Calculated properties

HfTiSi2 (P21/m), (010) surface, 5.6 Å film by DFT-PBE => E_surf 1.82 J/m2